an Al vacancy near the interface of Al2O3 on Al0.25Ga0.75N(0001), 4.1 Å into the Al0.25Ga0.75N from interface 2, the N face, (000-1), of Al0.25Ga0.75N against Al2O3, at a site bonded to 4 N by HSE06 hybrid DFT (remark: one site in one model; shallow levels aren't counted; the defect moves or rebonds away from this site) -> stable charge with the Fermi level at the VBM of Al0.25Ga0.75N 4 e, stable charge with the Fermi level at the CBM of Al0.25Ga0.75N -3 e